First-principles data

With r²SCAN+U, we obtain for Ba4Sr2La2Co4O15 (Cc, #9) an electron effective mass m_n* (density of states) of 8.2 m0, an effective DOS N_c (T = 300 K) of 5.9e+20 cm⁻³, an energy difference from the first conduction band to the next with the same spin of 0.00 eV, a separation between the spin-up and spin-down conduction band minima of 0.07 eV, a m_h of 20 m0 and a hole DOS effective mass of 9.2 m0.
With r²SCAN+U, we obtain for La2MgMoO6 (P21/c) an electron effective mass m_n* (density of states) of 10 m0, an effective DOS N_c (T = 300 K) of 8e+20 cm⁻³, an energy difference from the first conduction band to the next with the same spin of 0.00 eV, a m_h of 6.3 m0, a hole DOS effective mass of 7.4 m0 and a VB effective density of states at 300 K of 5.1e+20 cm⁻³.
With r²SCAN+rVV10, we obtain for Nb2WSe6 (C2/m, #12) a λ_dip (reflectance) of 420 nm and a reflectance at the dip of 30 %.
Calculations on C16H12Cl2N2S3 (C2/c, #15) with r²SCAN+rVV10 yield an energy offset between the first and second valence bands of 0.02 eV.
Calculations on Ba8IrAu2Zn (P2/m, #10) with r2SCAN yield a net spin moment of 0.00 μB/atom.
Calculations on LiFePO4 (Pnma) with HSE06 yield a calculated lowest direct bandgap of 4.18 eV.
With r²SCAN+U, we obtain for Li3V2(PO4)3 (P21/c) a Curie temperature T_C of 7.5 K, a mean-field transition temperature T_MF of 11 K, a Weiss temperature of 11 K, a magnon band width of 5.2 meV, a stiffness constant D in the magnon dispersion E = Dq² of 11 meV Å² and an exchange stiffness A of 0.08 pJ/m.
Calculations on titanium(III) metaphosphate (Cc, #9) with r²SCAN+U yield a principal component of the electric field gradient at the titanium site of 8.82 ×10²¹ V/m², a η_Q(Ti) of 0.06, an absolute value of eQV_zz/h at the titanium nucleus of 52.7 MHz and a highest nuclear quadrupole resonance frequency of titanium of 11.3 MHz.
Calculations on Y3CuGa3Si2 (P-62m, #189) with r2SCAN yield a ħω_p (intraband, unscreened) of 3.67 eV, a smallest principal value of unscreened ħω_p of 3.29 eV, an energy of the lowest-lying plasmon of 14.70 eV, an absorptance averaged over the solar spectrum in the opaque limit of 43 %, a T_lum (film thickness 10 nm) of 21 % and an energy width ΔE of the hyperbolic window of 0.00 eV.
With r2SCAN, we obtain for SrMgSn (P4/nmm, #129) a calculated band gap of 0.00 eV.
With r²SCAN+U, we obtain for CsLiUI6 (P-31c, #163) an average Bader charge of Cs of 0.87 e, an average Bader charge of Li of 0.91 e, an average Bader charge of U of 2.05 e and an average Bader charge of I of -0.64 e.
With r2SCAN, we obtain for Y2Sn (Pnma, #62) an intraband plasma frequency of 1.77 eV, a square root of the mean-square Fermi velocity of 2.72 ×10⁵ m/s, a ρ_0 × λ of 45.8 ×10⁻¹⁶ Ω m², a min. plasma freq. of 1.08 eV, a Drude plasma energy (maximum over directions) of 2.09 eV and a ρ × λ (best axis) of 33.3 ×10⁻¹⁶ Ω m².
Calculations on BaCa4Pd5 (P4/mmm, #123) with r2SCAN yield a small-sphere absorption in water over the 400–700 nm range of 33 μm²/μm³ and a small-sphere absorption in water over the 700–1350 nm range of 4.4 μm²/μm³.
Calculations on Pb2Te3 (C2/c) with r²SCAN+rVV10 yield a pressure derivative of the band gap of -85.1 meV/GPa, a calculated band gap volume deformation potential of 2.57 eV, a calculated a_V (lowest direct gap) of 2.01 eV and a bulk modulus −V(∂P/∂V) of 30.2 GPa.
Calculations on Cs2PmTbO4 (P2/m, #10) with r2SCAN yield an electron effective mass m_n* (density of states) of 0.55 m0, an effective DOS N_c (T = 300 K) of 1e+19 cm⁻³, an energy offset of the second conduction band from the first of 0.15 eV, a m_h of 2.3 m0, a hole DOS effective mass of 5.0 m0 and a VB effective density of states at 300 K of 2.8e+20 cm⁻³.
Calculations on La2ScZrP4 (P2/m) with r2SCAN yield a number of electrons in occupied 5d states per La atom of 2.1, a number of electrons in occupied 4f states per La atom of 0.2, a La 4f-band center vs. E_F (occupied states) of -2.08 eV, a number of electrons in occupied 3d states per Sc atom of 1.7, a number of electrons in occupied 4d states per Zr atom of 2.8 and a number of electrons in occupied 3p states per P atom of 3.9.